Computed values

cobalt disilicide [Fm-3m, cubic], Mo–vacancy complex (Moᵢ–v(Co)), in a hole beside the vacant site
functional: RPBE + defect scattering theory
remark: not checked against measurements
residual resistivity in the dilute limit: 23.9 μΩ cm per at.%